DFT results

Crystal	Symmetry	Case	Functional	Result
antiperovskite Co4N	-	-	WC	net spin moment 1.3 μB per atom
beta-Ge3N4	-	started as P63	HSE06@PBE	calculated minimum direct energy gap 3.630 eV
MoVTe4	P-6m2	-	DFT-PBE	N(E) within ~0.2 eV of E_F 0.203 states/eV per atom; DOS spin polarization near E_F -32.98 %; highest spin moment of any atom 1.320 μB
Ge7Si	P3m1	-2.25% uniaxial strain along [11-20]	r2SCAN0	calculated band gap 1.4 eV